compound, space group, case, method, remark, "film resistivity ρ at t = 5 nm, T = 295 K [μΩ cm]", "film resistivity ρ at t = 10 nm, T = 295 K [μΩ cm]", "film resistivity ρ at t = 20 nm, T = 295 K [μΩ cm]", "film resistivity ρ at t = 50 nm, T = 295 K [μΩ cm]"
W, -, "orientation-averaged, single crystal, diffuse surface scattering (p = 0)", PBEsol + a Boltzmann size-effect model, -, 12.5, 8.93, 6.98, 5.77
breithauptite (NiSb), P63/mmc, "averaged over orientations, single crystal with fully diffuse surfaces", r2SCAN + a Boltzmann size-effect model, not checked against measurements; its bulk resistivity comes from a calculation that missed its lab check, 17.9, 13.2, 10.7, 9.18